| compound | case | functional | remark | activation barrier for moving 10 Å from the ground-state site [eV] |
|---|---|---|---|---|
| added Ge atom in a-InGaZnO₄ | q = +4, cell-to-cell mean | DD-PBE0 on r²SCAN geometries | not checked against measurements; a learned potential made the glass; a saddle is unconfirmed; a lower path may be missing | 5.36 |
| an extra Mo atom in amorphous SiBCN with 8% H | charge +1, mean over cells | DD-PBE0 on r²SCAN geometries | not checked against measurements; the glass is a bond-switching model; an electronic state is unsure; the guest binds to a flaw of the glass in some cells; may be too low, as a lower state was found; a lower path may be missing | 3.89 |
| added K atom in a-Zn₂SiO₄ | q = +1, cell-to-cell mean | PBEsol on r²SCAN geometries | not checked against measurements; a learned potential made the glass; a lower path may be missing | 2.40 |
| an extra Co atom in hydrogenated amorphous silicon carbide (SiC:H) with 42% H | charge 0, mean over cells | DD-PBE0 on r²SCAN geometries | not checked against measurements; the glass is a bond-switching model; a lower path may be missing | 2.06 |
| added Na atom in a-Ta₃N₅ | q = +1, cell-to-cell mean | PBEsol on r²SCAN geometries | not checked against measurements; a learned potential made the glass | 3.65 |
| an extra K atom in amorphous SiOₓ with x = 1.5 | charge +1, mean over cells | PBEsol on r²SCAN geometries | not checked against measurements; the glass is a bond-switching model | 1.23 |
| an extra Mg atom in amorphous SiO2 of low density | charge +2, mean over cells | PBEsol on r²SCAN geometries | not checked against measurements; the glass is a bond-switching model | 1.16 |
| added cobalt atom in borosilicate glass with B:Si = 4:15 | q = +1, cell-to-cell mean | DD-PBE0 on r²SCAN geometries | not checked against measurements; the glass is a bond-switching model | 0.73 |